Computed values

CH$_3$ coadsorbed with acac on Rh(111) (acac preadsorbed at 1.9 nm⁻²), 1.57 nm² cell, acac: acetylacetonate
functional: optB88-vdW//rev-vdW-DF2
remark: the same calculation in rev-vdW-DF2 missed its lab check on clean surfaces
adsorbate binding energy (negative = attractive): -2.11 eV

(110)-oriented γ-TiAl with Al(CH$_3$CH(CH$_2$)CH$_3$)2F adsorbed on its Al-terminated surface
functional: r2SCAN+rVV10//rev-vdW-DF2
remark: the same calculation in rev-vdW-DF2 missed its lab check; the slab's lower magnetic state isn't used
adsorbate binding energy (negative = attractive): -1.93 eV
E$_f$ (vs. Al(s), CH$_4$(g), HF(g), H$_2$(g)): 2.49 eV

V_O near the Si$_4$O$_5$N$_2$/Si(001) interface, 4.7 Å into the amorphous Si4O5N2 from interface 1, total charge 0, reaction: among the atoms of Si-Si + a free H atom, a step that forms Si-H
functional: LC-ωPBE
remark: one path at one site in one model; a more direct path may be much lower; the start was held apart, and is no minimum; a doubtful saddle; no saddle lies above both ends; not checked against measurements
forward reaction barrier: 0.00 eV

amorphous Si$_3$N$_4$ with 4.3×10¹⁴ cm⁻² NH$_2$ and 4.3×10¹⁴ cm⁻² NH, reaction N-H* + Hf(NMe2)4 → N-Hf(NMe2)3* + HNMe2 (Hf(NMe2)4 = tetrakis(dimethylamido)hafnium) at a full inhibitor layer of hexafluoroacetylacetone (enol) (bound by Hhfac + NH2* → C5HO2F6* + NH3; 1.7 per nm²), simulation cell cross-section 1.16 nm²
functional: optB88-vdW//r2SCAN+rVV10
remark: not checked against measurements; its edge-sharing tetrahedra may be unusually reactive; one patch of a glass that a learned potential made; the slab has a lower form
E$_{TS}$ − E(separated reactants): 1.10 eV
activation barrier relative to the adsorbed state: 2.09 eV
shift of the transition-state energy by the inhibitor, inhibited less uninhibited surface, each at its best site: 2.04 eV
ΔE$_r$ for non-interacting reactants going to non-interacting products: 1.42 eV

hydroxylated anatase TiO$_2$ (001) facet with 4.7 singly coordinated OH groups per nm², C atom (in C9H21O6Ti; bonded to 3 H and C; one of 6 alike) of the adsorbed product of the step O-Ti(OiPr)3* + O3 → O-Ti(OiPr)2(OCMe2-OOOH)* (earlier: Ti(OiPr)4 binds at O-H and loses OiPr as iPrOH), coverage 0.78 × 10¹⁴ cm⁻²
functional: r2SCAN ΔSCF on r2SCAN+rVV10 geometries
remark: not checked against measurements; the real surface's full reconstruction is left out; the product may have lower forms
core-level C 1s binding-energy shift (relative to C bonded to 3 H and C in gaseous Ti(OiPr)4): -0.29 eV
initial-state part of the C 1s shift (relative to C bonded to 3 H and C in gaseous Ti(OiPr)4): 0.50 eV
final-state (screening) part of the C 1s shift (relative to C bonded to 3 H and C in gaseous Ti(OiPr)4): -0.79 eV

pristine C54 TiSi$_2$(001), surface Ti atom (bonded to 7 Si, and to Ga of the adsorbate; level with the adsorbate-free surface's top heavy atom) beside reacted GaEt3 (split into C4H10Ga (on Si and Ti) and C2H5 (on Si and Ti)), coverage 0.64 × 10¹⁴ cm⁻²
functional: r2SCAN+rVV10
remark: the thin slab distorts; the surface is metastable, as it has a lower form; other products may be lower
minimum Ti–Si bond length: 2.54 Å
d$_{max}$(Ti–Si): 2.91 Å
length of the Ti-Ga bond to the adsorbed species: 2.77 Å

gas-phase reaction of W(CO)$_5$ with CH$_4$ giving the oxidative-addition product WH(CH$_3$)(CO)$_5$
functional: transition-state theory with Eckart tunneling on r2SCAN-D4//ωB97X-D3(BJ)
remark: the same calculation in ωB97M-V missed its lab check on rates; may be far slower at low pressure
log₁₀ of the second-order rate constant (cm³ molecule⁻¹ s⁻¹) in the infinite-pressure limit at 100 °C: -24.1
log₁₀ of the second-order rate constant (cm³ molecule⁻¹ s⁻¹) in the infinite-pressure limit at 200 °C: -21.5
log₁₀ of the second-order rate constant (cm³ molecule⁻¹ s⁻¹) in the infinite-pressure limit at 300 °C: -19.8
log₁₀ of the second-order rate constant (cm³ molecule⁻¹ s⁻¹) in the infinite-pressure limit at 400 °C: -18.6

interstitial H in amorphous In-Ga-Zn oxide (In:Ga:Zn = 3:2:1)
functional: HSE06 hybrid DFT
remark: a learned potential made the glass; not checked against measurements
SD over sites of the lowest one-hop proton transfer barrier to another O, charge state +1: 0.29 eV